Computed values

According to HSEsol, the (100) surface of MgPb6S7 in C2/m (12.9 Å film) (remark: doubtful: it includes the strain energy of another functional's geometry) has a surface energy σ of 0.24 J m-2.

According to r²SCAN-L, a Pb_Bi center in PtBiSe in P2₁3, #198 (sublattice concentration 1/8) (remark: doubtful: it includes the strain energy of another functional's geometry) has a substitution energy of -0.16 eV.